Simulation summary

1. Li2AlBSe4 [I-4]: GGA-PBEsol B0 47 GPa
2. ZrCo2Zn [Fm-3m, No. 225]: GGA-PBEsol B0 180 GPa
3. BaMg2As2O8 [R-3]: SevenNet-0 (machine-learned potential) B0 56 GPa
4. Cu2HgSiSeS2Te [Cm]: GGA-PBEsol B0 69 GPa